First-principles data

gaseous Co(CO)2(NO)(py), name: dicarbonyl(nitrosyl)(pyridine)cobalt / ωB97X-D3(BJ) / nitrogen–cobalt–nitrogen angle: 111 °